First-principles data

r²SCAN with HSE06 band edges gives MoN on c-BN(110) (remark: this method failed its lab check) an electron Schottky barrier of 4.54 eV and a hole Schottky barrier of 1.25 eV.
r²SCAN+rVV10 predicts that R3c LiTaO3(11-20) on Fm-3m NiSi2(110) (remark: carriers leaked into the film; it rests on a soft mode; an idealized interface; this method failed its lab check) has a relaxed-ion A/C of the interface of 0.5 m²/F and a relaxed-ion equivalent oxide thickness change ΔEOT of 0.2 Å.